First-principles data

Crystal  Case  Functional  Remark  Result
cuprite Cu$_{2}$O  N$_{O}$ center, spin state with total moment 2 μB for defect charge +1 and 1 μB for defect charge 0  HSE06  such barriers missed their lab check, and real ones can be far lower  classical capture barrier from the configuration-coordinate curves (hole capture at charge 0) 0.01 eV; Marcus capture barrier (hole capture at charge 0) 0.01 eV
RhCl(PF3)2 adsorbed on Rh(211) already carrying 7.9 O adatoms per square nanometre  A = 1.78 nm²  rev-vdW-DF2  this method missed its lab check on clean surfaces; the surface itself rearranges; the layer rearranges into a higher form than its reference, and a lower one may exist; it may split as it lands  adsorption energy (negative if bound) -2.67 eV